According to r2SCAN+U, hexagonal Cu3In2CrO6 (#193) has a shear modulus of 44 GPa and a Young's modulus of 121 GPa.